Computed values

pseudomorphic Fe film on fcc Co(110), 1-ML overlayer by r²SCAN+rVV10 → E_vac − EF 3.85 eV, minimum interatomic distance between the first monolayer and substrate Co 2.41 Å, first-layer Bader charge per atom 0.20 e, layer-resolved Hirshfeld spin moment per atom of the top layer, absolute value 3.21 Bohr magnetons, d-band center (εd) of the topmost layer relative to EF -1.69 eV
gas-phase reaction Al(CH3CH(CH3)O)(N(CH3)2)2 → AlH(N(CH3)2)2 + CH3C(CH3)O by PBE0-D3(BJ) → ν_imag of the transition state (magnitude) 298 1/cm, C-H bond length in the transition state (breaking bond) 2.06 Å, Al-O bond length in the transition state (breaking bond) 1.923 Å, Al···H distance in the TS geometry (bond making) 1.66 Å
O2CH-loss channel giving rearranged [Ga(O2CH)]⁻ in gas-phase DEA to Ga(O2CH)2 by r²SCAN-D4//ωB97X-D3(BJ) (remark: not checked against measurements) → thermochemical threshold at 0 K 2.09 eV
CCHC(C)O* → CCC(C)O* + H* on Mo(321) by r²SCAN+rVV10//rev-vdW-DF2 (remark: not checked against measurements) → ΔrE for separately adsorbed species -0.06 eV
bare Ru(0001) surface, reaction Ru(EtCp)2 → C14H17Ru* + H* (by C-H scission; Ru(EtCp)2 = bis(ethylcyclopentadienyl)ruthenium), 1.01 nm² supercell by optB88-vdW//r²SCAN+rVV10 (remark: r2SCAN+rVV10 missed its lab check on barriers; a higher saddle may lie on the way; crowded by its periodic images) → transition-state energy relative to the separated reactants -1.67 eV
CoSi (cobalt monosilicide) (P213), unsupported nanowire of diameter 0.98 nm with its axis along [111], made, 54-atom Co27Si27 repeat unit, axial transport at 300 K by r2SCAN (remark: not checked against measurements; partly reconstructed from the ideal cut; magnetic here, unlike the bulk, perhaps spuriously; the k-mesh may miscount a channel) → ballistic conductance for a Fermi level shift of -0.2 eV 1.01 G₀, ballistic conductance for a Fermi level shift of -0.1 eV 0.767 G₀, ballistic conductance for a Fermi level shift of +0.1 eV 1.31 G₀, ballistic conductance for a Fermi level shift of +0.2 eV 1.61 G₀
amorphous InZnO_x (In/Zn = 1/2), Zn atom (bonded to 4 O; 3.85 Å from the defect) at an O vacancy (charge 0; the missing O was bonded to 1 In and 3 Zn; nearest metals In at 1.3 Å, Zn at 1.7 Å, Zn at 2.4 Å, Zn at 2.6 Å and Zn at 3.5 Å) by r2SCAN (remark: such values missed their lab check; a learned potential made the glass) → C_Q(⁶⁷Zn) -21.1 MHz, ηQ 0.73
SiH3I on Si-terminated NiSi2(111) by detailed balance with unit sticking on optB88-vdW//rev-vdW-DF2 (remark: the same calculation in rev-vdW-DF2 missed its lab check on binding energies) → lg(k_des/s⁻¹) at T = 200 °C 11.2, lg(k_des/s⁻¹) at T = 300 °C 11.8, lg(k_des/s⁻¹) at T = 400 °C 12.3
amorphous SiC:H with a hydrogen content of 42 at.% (simulation cell Si40C44H60), reaction Si-Si + NH3 → Si-NH2 + H-Si of one molecule with one Si-Si bond, min. found across such bonds by rev-vdW-DF2 on r²SCAN+rVV10 geometries (remark: barely checked against measurements; the glass is a bond-switching model; probably about 0.2 eV too low, to judge by coupled cluster on molecules) → transition state energy ETS (referenced to the free gas and pristine glass) 1.38 eV
the gas-phase dissociation TiCl2(NMe2)2 → TiCl2(NMe2) + NMe2 by B2GP-PLYP-D3(BJ)//ωB97X-D3(BJ) (remark: not checked against measurements) → 0 K bond dissociation energy 3.43 eV
W solute atom at the Σ3 (111) symmetric tilt grain boundary about [1-10] in fcc Rh, one solute per 0.75 nm² of boundary area by RPBE (remark: the same calculation in r2SCAN missed its lab check) → solute segregation energy to the lowest-energy site from a substitutional site in bulk Rh (negative if bound) -0.05 eV
In/Ta co-substituted ZrO2 (monoclinic, P21/c) with cation fractions of 12.5% and 12.5%, respectively, stress-free, Zr24In4Ta4O64 SQS supercell, one configuration by LDA → average low-frequency dielectric constant at constant strain 20.0, lowest principal static κ at fixed strain 16.2, intermediate principal value of the clamped static dielectric tensor 21.3, largest principal static εr at constant strain 22.7